First-principles data

Si nitride Si-N bond cleavage by HF₂⁻ (Si(NH₂)F₂-NHSiH₃ cluster, aqueous phase), 3 further explicit waters, etchant at 1 mol/L, associative path by ωB97M-V/SMD//B3LYP-D4 (remark: this method missed its lab check) → Gibbs free energy of the reactant complex relative to the separated reactants at 25 °C 25.9 kJ/mol, first transition-state free energy with respect to infinitely separated reactants (silicon–fluorine bond formation and hydrogen transfer, 25 °C) 30.5 kJ/mol, Gibbs free energy of the first intermediate (adduct) relative to the separated reactants at 25 °C -5.4 kJ/mol, ΔG(TS2, 2 H transfers) vs. separated reactants at 25 °C 27.5 kJ/mol, ΔG(IM2) relative to isolated reactants (adduct, T = 25 °C) -8.1 kJ/mol, G_rel of the product complex (25 °C, reference: infinitely separated reactants) -95.0 kJ/mol
aqueous cleavage of the Si-N bond of Si(OPO(OH)2)(OH)2-NHSiH3 (a cluster model of nitride in phosphoric acid) by F⁻, 3 further explicit waters, etchant at 1 mol/L, associative path by ωB97M-V/C-PCM//B3LYP-D4 (remark: this method missed its lab check) → Gibbs free energy of the reactant complex relative to the separated reactants at 25 °C -39.8 kJ/mol, first transition-state free energy with respect to infinitely separated reactants (silicon–fluorine bond formation and hydrogen transfer, 25 °C) -14.6 kJ/mol, Gibbs free energy of the first intermediate (adduct) relative to the separated reactants at 25 °C -47.1 kJ/mol, ΔG(TS2, 2 H transfers) vs. separated reactants at 25 °C 4.2 kJ/mol, ΔG(IM2) relative to isolated reactants (adduct, T = 25 °C) -43.9 kJ/mol, free energy at 25 °C of the third activated complex (cleavage of the Si-N bond) with the separated reactants taken as zero -37.8 kJ/mol
the aqueous cleavage of the W-O bond of WO2(OH)-OWO2OH (a cluster model of WO3) by HF2⁻ with NH4⁺, 3 further explicit waters, etchant at 1 mol/L, its parts already together, a path on which the metal first binds the new group by ωB97M-V/C-PCM//B3LYP-D4 (remark: this method missed its lab check; includes the metal's uptake of water; the metal may hold too few waters; forms with a further bridge, which can be much lower, were left out) → Gibbs free energy of the reactant complex relative to the separated reactants at 25 °C -64.6 kJ/mol, ΔG of TS1 for W-F bond formation at 25 °C with respect to the separate reactants -20.8 kJ/mol, Gibbs free energy of the first intermediate (bond intact, new non-water ligand on the metal) relative to the separated reactants at 25 °C -69.3 kJ/mol, ΔG(TS2, W–F formation + H transfer) vs. separated reactants at 25 °C -54.3 kJ/mol, second-intermediate free energy referenced to the free reactants (bond not yet broken, entering group other than water bonded to the metal, 25 °C) -106.9 kJ/mol, free energy at 25 °C of the third activated complex (cleavage of the W-O bond) with the separated reactants taken as zero -48.8 kJ/mol
Si-H bond cleavage in SiH(GeH₃)F-H (SiGe cluster model) by aqueous HF₂⁻, 3 further explicit waters, etchant at 1 mol/L, associative path by ωB97M-V/C-PCM//B3LYP-D4 (remark: this method missed its lab check) → Gibbs free energy of the reactant complex relative to the separated reactants at 25 °C 30.3 kJ/mol, G(adduct intermediate) − G(separated reactants) at 25 °C 4.0 kJ/mol, ΔG(TS2, Si–H cleavage + H transfer) vs. separated reactants at 25 °C 62.0 kJ/mol, G_rel of the product complex (25 °C, reference: infinitely separated reactants) -99.3 kJ/mol